First-principles data

Calculations on the gas-phase abstraction RuF5 + SiH3 → RuF4 + SiH3F with PW6B95-D3(BJ)//ωB97X-D3(BJ) (remark: the same calculation in ωB97M-V missed its lab check on transition metals' reaction enthalpies) yield an enthalpy change of the reaction at 298 K of -372.4 kJ mol⁻¹.
Calculations on the gas-phase reaction BH2OC(CH3)(CHC(CH3)(O)) → BHOC(CH3)(CHC(CH3)(O)) + H with CCSD(T)//PBE0-D3(BJ) (remark: not checked against measurements) yield a reaction enthalpy Δ_rH at T = 298 K of 241.4 kJ mol⁻¹.
Calculations on the gas-phase ligand exchange Cu(acac)2 + SiH2Cl2 → Cu(acac)Cl + SiH2ClOC(CH3)(CHC(CH3)(O)) (acac: acetylacetonate) with ωB97M-V//ωB97X-D3(BJ) (remark: not checked against measurements) yield an enthalpy change of the reaction at 298 K of 31.3 kJ mol⁻¹, a Gibbs free energy of reaction at 100 °C and 1 bar of 21.1 kJ mol⁻¹, a Gibbs free energy of reaction at 200 °C and 1 bar of 18.4 kJ mol⁻¹, a Gibbs free energy of reaction at 300 °C and 1 bar of 15.7 kJ mol⁻¹ and a Gibbs free energy of reaction at 400 °C and 1 bar of 13.1 kJ mol⁻¹.
Calculations on the gas-phase oxidative addition Ir(acac)(CO)2 + CH3OH → IrH(CH3O)(acac)(CO)2 (acac: acetylacetonate) with ωB97M-V//ωB97X-D3(BJ) (remark: this method missed its lab check on transition metals' reaction enthalpies) yield an enthalpy change of the reaction at 298 K of 33.9 kJ mol⁻¹, a Gibbs free energy of reaction at 100 °C and 1 bar of 96.1 kJ mol⁻¹, a Gibbs free energy of reaction at 200 °C and 1 bar of 113.3 kJ mol⁻¹, a Gibbs free energy of reaction at 300 °C and 1 bar of 130.3 kJ mol⁻¹ and a Gibbs free energy of reaction at 400 °C and 1 bar of 147.3 kJ mol⁻¹.
Calculations on the gas-phase conversion of SiCl₄ to SiCl₃OH via protonolysis by H₂O with release of HCl with r2SCAN-D4//ωB97X-D3(BJ) yield an enthalpy change of the reaction at 298 K of -22.3 kJ mol⁻¹.
Calculations on the gas-phase reaction Al(CH3CH(CH2)CH3)2(CH2CHCH2) → Al(CH3CH(CH2)CH3)(CH2CHCH2) + CH3CH(CH2)CH3 with rev-vdW-DF2//PBE0-D3(BJ) (remark: not checked against measurements) yield a reaction enthalpy Δ_rH at T = 298 K of 289.5 kJ mol⁻¹.
With ωB97M(2)//PBE0-D3(BJ), we obtain for the gas-phase reaction Al(CH3CH(CH2)CH3)Br2 → AlBr2 + CH3CH(CH2)CH3 (remark: not checked against measurements) a reaction enthalpy Δ_rH at T = 298 K of 333.0 kJ mol⁻¹.
With ωB97M-V//ωB97X-D3(BJ), we obtain for the gas-phase reaction WCl5 + Si(O)(OSiH3)2 → W(OSiCl(OSiH3)2)Cl4 (second reactant: a molecular model of a silanone, which is an Si=O; surface modeled: silica) (remark: not checked against measurements; strong spin-orbit coupling is left out) an enthalpy change of the reaction at 298 K of -332.4 kJ mol⁻¹, a Gibbs free energy of reaction at 100 °C and 1 bar of -261.3 kJ mol⁻¹, a Gibbs free energy of reaction at 200 °C and 1 bar of -242.1 kJ mol⁻¹, a Gibbs free energy of reaction at 300 °C and 1 bar of -223.2 kJ mol⁻¹ and a Gibbs free energy of reaction at 400 °C and 1 bar of -204.4 kJ mol⁻¹.
Calculations on the gas-phase protolysis Al(CH3CH(CH3)O)(CH3)2 + HCl → Al(CH3CH(CH3)O)(CH3)Cl + CH4 with CCSD(T)//ωB97X-D3(BJ) yield an enthalpy change of the reaction at 298 K of -167.6 kJ mol⁻¹.
Calculations on the gas-phase reaction Hf(NMe2)3(OEt) → HfH(NMe2)3 + MeCHO with PBE0-D3(BJ) (remark: not checked against measurements) yield a reaction enthalpy ΔH_r at T = 298 K of 232.0 kJ mol⁻¹ and a ΔS of reaction at T = 298 K and p = 1 bar of 150 J/(mol K).
With r2SCAN-D4//ωB97X-D3(BJ), we obtain for the gas-phase ligand exchange WH2Cp2 + SiH2Cl2 → WHCp2Cl + SiH3Cl (remark: not checked against measurements) an enthalpy change of the reaction at 298 K of 28.9 kJ mol⁻¹.
With ωB97M-V//ωB97X-D3(BJ), we obtain for the gas-phase reaction of IrCl(CO)₃ with SiH₄ giving the oxidative-addition product IrH(SiH₃)Cl(CO)₃ (remark: this method missed its lab check on transition metals' reaction enthalpies) an enthalpy change of the reaction at 298 K of -60.3 kJ mol⁻¹, a Gibbs free energy of reaction at 100 °C and 1 bar of -8.5 kJ mol⁻¹, a Gibbs free energy of reaction at 200 °C and 1 bar of 5.5 kJ mol⁻¹, a Gibbs free energy of reaction at 300 °C and 1 bar of 19.2 kJ mol⁻¹ and a Gibbs free energy of reaction at 400 °C and 1 bar of 32.8 kJ mol⁻¹.
Calculations on the gas-phase reaction HfI4 + Si(NH2)4 → Hf(NH2)I3 + SiI(NH2)3 (second reactant: a molecular model of an amino group; surface modeled: silicon nitride) with CCSD(T)//ωB97X-D3(BJ) (remark: not checked against measurements; the pair has a much lower bound form, so the molecule may stay on the site instead) yield an enthalpy change of the reaction at 298 K of 44.1 kJ mol⁻¹.
With PBE0-D3(BJ), we obtain for the gas-phase reaction SbH2I → SbH + HI (remark: not checked against measurements) a reaction enthalpy ΔH_r at T = 298 K of 179.2 kJ mol⁻¹ and a ΔS of reaction at T = 298 K and p = 1 bar of 120 J/(mol K).
Calculations on the gas-phase reaction RuF5 + H2 → RuHF4 + HF with ωB97M(2)//PBE0-D3(BJ) (remark: not checked against measurements) yield a reaction enthalpy ΔH_r at T = 298 K of -84.9 kJ mol⁻¹.
Calculations on the gas-phase reaction HfCp(NMe2)3 + HF → HfCpF(NMe2)2 + HNMe2 with PBE0-D3(BJ) (remark: not checked against measurements) yield a reaction enthalpy ΔH_r at T = 298 K of -112.5 kJ mol⁻¹ and a ΔS of reaction at T = 298 K and p = 1 bar of 32 J/(mol K).